| compound | space group | method | remark | calculated band gap [eV] |
|---|---|---|---|---|
| monoclinic Zr2TiNi2Pd2As4 | Pm | HSE06 | - | 0.00 |
| SnTe2 | P63mc | HSE06 | - | 0.00 |
| monoclinic potassium neodymium yttrium selenide (K3Nd2YSe6) | C2/m | HSE06 | 4f levels left out | 2.67 |
| YCuSnSeS2 | Cmcm | r2SCAN | - | 1.24 |
| Sr3MgAu3 | C2/m | r2SCAN | - | 0.00 |
| monoclinic titanium tantalum oxide (Ti5TaO12) | C2/m | HSE06 | - | 0.70 |
| trigonal potassium lead magnesium chloride (K3PbMg2Cl9) | P-3m1 | r2SCAN+rVV10 | - | 4.74 |
| trigonal thallium silver plutonium bromide (TlAgPuBr6) | P-31c | HSE06 | - | 1.03 |
| monoclinic TlH2Cl3 | C2/c | HSE06 | - | 5.41 |
| orthorhombic Sr2Pd2Sn intermetallic | Fdd2 | HSE06 | - | 0.00 |
| trigonal Ba3Sb2 (tribarium diantimonide) | P-3m1 | HSE06 | - | 0.64 |
| triclinic indium uranium iodide (In3UI7) | P1 | r2SCAN+U | - | 0.54 |